Simulation summary

Crystal; Symmetry; Functional; Computed band gap [eV]
Hg2CdS3; Cc; HSE06; 0.95